Calculated properties

r2SCAN+rVV10 run on F2 Ge2 S3 (space group R3c) finished: net spin moment = 0.00 Bohr magnetons per atom
r2SCAN+rVV10 run on Ge1 O4 Sn1 (space group I4₁/amd) finished: net spin moment = 0.00 Bohr magnetons per atom
r2SCAN meta-GGA run on Al2 Co1 Si1 (space group Pnma) finished: net spin moment = 0.00 Bohr magnetons per atom
r2SCAN+rVV10 run on O4 P1 Sn2 (space group P3̄) finished: net spin moment = 0.00 Bohr magnetons per atom